Computed values

one-shot HSE06 on r²SCAN+rVV10 orbitals and geometries run on freestanding (110)-oriented rutile TiO2 (P42/mnm) film 6 cation layers thick, 2×1 cell, bare, doped with 2 Dy for Ti and 1 O vacancy per 38 Å² cell, dopants in the second cation layer (remark: not checked against measurements) finished: solution energy (taking up bixbyite Dy2O3 and giving off rutile TiO2) = 0.440 eV per Dy
r²SCAN on r²SCAN+rVV10 geometries run on a free-standing (001) film of 6 cation layers cut from monoclinic (P21/c) ZrO2, 2×1 cell, bare, doped with 2 Dy for Zr and 1 O vacancy per 54 Å² cell, dopants in the outermost cation layer (remark: not checked against measurements) finished: solution energy per Dy, taking up bixbyite Dy2O3 and giving off monoclinic ZrO2 = -0.003 eV per Dy, vacuum-level step change ΔΔE_vac (doped minus undoped, dopant side minus opposite side) = -1.12 eV